Computed values

1. Rh3Ti5 (Im-3m, No. 229), neutral rhodium-on-titanium antisite defect (next to 8 Ti), Rh-rich environment, 32 atoms per supercell: HSE (remark: doubtful: it includes the strain energy of another functional's geometry) E_f -3.2 eV
2. BiTeU (P4/nmm, No. 129), neutral bismuth vacancy, relative to the pure elements, supercell of 24 atoms: GGA-PBEsol (remark: doubtful) E_f 0.6 eV
3. FeCoGa2 (P4/mmm), neutral Ga vacancy, 32-atom cell, from the pure elements: PET-OMat-S (machine-learned potential) E_f 2.2 eV
4. CaIr2Sn2 (P4/nmm, No. 129), neutral iridium-on-tin antisite defect (4-fold site), relative to the pure elements, supercell of 30 atoms: optB86b-vdW (remark: doubtful: it includes the strain energy of another functional's geometry) E_f 1.3 eV
5. NbScSi (I4/mmm, No. 139), neutral scandium-on-niobium antisite defect, relative to the pure elements, supercell of 30 atoms: r2SCAN+rVV10 (remark: doubtful: it includes the strain energy of another functional's geometry) E_f 0.1 eV
6. GeO8Zr3 (I-42m, No. 121), neutral native oxygen interstitial, relative to the pure elements, supercell of 24 atoms: MACE-MPA-0 (machine-learned potential) E_f 2.1 eV
7. As3Ga2In (P1, No. 1), neutral native gallium interstitial, relative to the pure elements, supercell of 36 atoms: LDA (remark: doubtful: it includes the strain energy of another functional's geometry) E_f 1.8 eV
8. As3GeLa2Pd4 (P-4m2, No. 115), neutral native arsenic interstitial, relative to the pure elements, supercell of 30 atoms: GGA-PBEsol E_f 2.4 eV
9. ordered Hf2.5Ti0.5CN2 (P-3m1, No. 164), neutral hafnium vacancy (site 1 of 3), relative to the pure elements, supercell of 36 atoms: r²SCAN E_f 5.0 eV
10. FeCo6Ge (P-6m2), neutral Fe-on-Co antisite (site 1 of 2), 24-atom cell, from the pure elements: r2SCAN+rVV10 (remark: doubtful: it includes the strain energy of another functional's geometry) E_f -0.2 eV
11. BaMnP2Rh (I-4m2, No. 119), neutral barium vacancy, relative to the pure elements, supercell of 25 atoms: SevenNet-l3i5 (machine-learned potential) E_f 2.1 eV
12. Y4Pd3Cu (Pmm2), neutral Cu-on-Y antisite (next to 2 Cu and 5 Pd), 32-atom cell, from the pure elements: HSE (remark: doubtful: it includes the strain energy of another functional's geometry) E_f 2.0 eV
13. ordered Sn0.25Ge0.75Se0.875Te0.125 (Pm, No. 6), neutral germanium vacancy (site 3 of 6), relative to the pure elements, supercell of 32 atoms: r2SCAN+rVV10+SOC (remark: doubtful: it includes the strain energy of another functional's geometry) E_f 1.9 eV
14. CuSe2Te2 (P-1, No. 2), neutral tellurium vacancy, relative to the pure elements, supercell of 30 atoms: r²SCAN E_f 0.5 eV
15. MgAuSb (I-4m2), neutral Au vacancy, under -2% of biaxial strain in the (001) plane, 24-atom cell, from the pure elements: optB88-vdW E_f 0.3 eV
16. AlY (Pm-3m, No. 221), neutral aluminum-on-yttrium antisite defect, Al-rich environment, 32 atoms per supercell: r²SCAN E_f 0.3 eV
17. Hf2Te6Ti (R-3, No. 148), neutral hafnium-on-titanium antisite defect, relative to the pure elements, supercell of 36 atoms: HSE06+D3(BJ) (remark: doubtful: it includes the strain energy of another functional's geometry) E_f -0.7 eV
18. Sc4RhPdGa2 (R-3m), neutral Rh vacancy, 32-atom cell, from the pure elements: r²SCAN (remark: doubtful: the cell's symmetry or starting geometry may have kept it from a lower structure) E_f 2.2 eV
19. AuSbSe3Sr (P2_1/m, No. 11), neutral antimony vacancy, relative to the pure elements, supercell of 24 atoms: SOGGA E_f 2.5 eV
20. MgS4Y2 (Cmc2_1, No. 36), neutral magnesium vacancy, relative to the pure elements, supercell of 28 atoms: GGA-PBEsol E_f 5.4 eV
21. Cl6In2RbSc (R3, No. 146), neutral scandium-on-indium antisite defect (site 2 of 2), relative to the pure elements, supercell of 40 atoms: LDA (remark: doubtful: it includes the strain energy of another functional's geometry) E_f -1.2 eV
22. Li2PdSb (F-43m, No. 216), neutral antimony vacancy, relative to the pure elements, supercell of 32 atoms: WC (remark: doubtful: it includes the strain energy of another functional's geometry) E_f 2.4 eV
23. Br4HgNa2 (Cmmm, No. 65), neutral bromine vacancy (5-fold site), relative to the pure elements, supercell of 28 atoms: GGA-PBEsol E_f 2.6 eV
24. CuLaSe3Sr (P-1, No. 2), neutral copper-on-selenium antisite defect (3-fold site), relative to the pure elements, supercell of 36 atoms: GGA-PBEsol (remark: doubtful: it relaxed to a cell whose proportions differ from the given one's by over 8%) E_f 3.7 eV